Simulation summary

Crystal  Space group  System  Theory  Surface energy per unit area [J/m2]
In4GaP5  I-4  (100) surface, 9.1 Å film  PET-MAD-S 1.6+D3(BJ) (machine-learned potential)  1.21